DFT results

Task: estimate the PET-OMat-S (machine-learned potential) result for Sr<sub>2</sub>ZnNAs [P2<sub>1</sub>/m].
Answer: mean atomic volume 23.2 Å³ per atom

Task: estimate the GGA-PBEsol result for NaAgHgSiSeTe<sub>3</sub> [P1] (remark: doubtful: the cell and its end members may not have kept one structure).
Answer: mixing energy relative to Ag<sub>2</sub>HgSiSeTe<sub>3</sub> and Na<sub>2</sub>HgSiSeTe<sub>3</sub> in the Cm structure 16.10 meV/atom

Q: What does SOGGA11 give for Sr<sub>2</sub>Tl<sub>3</sub>GaP<sub>4</sub> [Cm]?
A: The mean atomic volume is 27.2 Å³ per atom.

Task: estimate the PET-OMat-S (machine-learned potential) result for Be<sub>4</sub>CdTe<sub>5</sub> [I-4m2] (uniaxial strain ε = +1.6% along [001]) (remark: without LO-TO splitting).
Answer: ω<sub>max</sub>(Γ) 505 cm-1

Task: estimate the GGA-PBEsol result for Ag<sub>3</sub>TeO<sub>4</sub>F [P-43m] (remark: without LO-TO splitting).
Answer: ω<sub>max</sub>(Γ) 699 cm-1

Q: What does PET-OMat-S (machine-learned potential) give for SrBaSi [P4<sub>2</sub>/mmc]?
A: The C<sub>44</sub> is 6.79 GPa, the isotropic Poisson ratio (VRH) is 0.284, the isotropic aggregate V<sub>P</sub> is 3.381 km/s, the polycrystalline shear wave velocity is 1.856 km/s and the Debye temperature derived from elastic moduli is 179.9 K.

Q: What does HSE06+D3(BJ) give for Mo<sub>3</sub>S<sub>4</sub>SeTe [Cm] (pressure: 2 GPa)?
A: The calculated energy gap is 1.20 eV.

Task: estimate the r²SCAN result for SrSn<sub>2</sub>Te<sub>3</sub> [P-3m1].
Answer: enthalpy of formation -0.81 eV per atom

Q: What does LDA give for CTGS (Ca<sub>3</sub>Ga<sub>3</sub>Si<sub>2</sub>TaO<sub>14</sub>) (remark: doubtful: it includes the strain energy of another functional's geometry)?
A: The enthalpy of formation is -3.12 eV per atom.

Q: What does WC give for Cd3GeN [Pm-3m] (on the lattice of Mg3GeN)?
A: The density of states within about 0.2 eV of the Fermi energy is 0.400 states/eV per atom.

Q: What does HSE06 give for KAgC<sub>2</sub> [P4<sub>2</sub>/mmc]?
A: The wavenumber of the lowest-lying optical phonon at the Brillouin zone centre (negative if imaginary) is 36.94 cm-1.

Task: estimate the N12 result for Hf<sub>6</sub>ZnAg<sub>5</sub> [Cmm2].
Answer: mean atomic volume 18.8 Å³ per atom

Q: What does SevenNet-l3i5 (machine-learned potential) give for ordered ZnGa<sub>1.5</sub>Al<sub>0.5</sub>O<sub>4</sub> [R-3m]?
A: The wavenumber of the lowest-lying optical phonon at the Brillouin zone centre (negative if imaginary) is 115.5 cm-1.

Task: estimate the GGA-PBEsol result for In2Ga2As3Sb [P3m1] (at 1 GPa).
Answer: mean atomic volume 26.4 Å³ per atom

Task: estimate the PET-MAD-S 1.6 (machine-learned potential) result for SrMg<sub>2</sub>AsP [P-3m1] (2:2 superlattice).
Answer: κ<sub>l</sub>,avg (300 K) 5.300 W/(m K), κ<sub>L</sub> perpendicular to c at 300 K 6.151 W/(m K), c-axis lattice thermal conductivity at 300 K 3.596 W/(m K) and Tr(κ<sub>L</sub>)/3 at 300 K with zero isotopic mass variance 5.369 W/(m K)

Task: estimate the rMS-RPBEl result for TiCu2 [P6/mmm] (on the lattice of TiAg2).
Answer: density of states within about 0.2 eV of the Fermi energy 0.943 states/eV per atom and average electron speed at the Fermi level 3.400 10⁵ m/s